First-principles data

Within DFT-r2SCAN, the (021) surface of C49 TiSi2 in Cmcm is found to have an E_vac − EF of 4.85 eV. As measured, TiSi2 (Fddd) has a work function of 3.95 eV.

A (041) slab of Hf₂CuGe₄ in Cmcm was studied in r²SCAN+rVV10, where its E_vac − EF equals 4.87 eV.

Within DFT-r2SCAN, a (011) slab of LaMg₃Ir in P2₁/m is found to have an E_vac − EF of 3.01 eV.

Within DFT-r2SCAN, a (211) slab of Fe₃Ir in P4/mmm is found to have an E_vac − EF of 4.45 eV.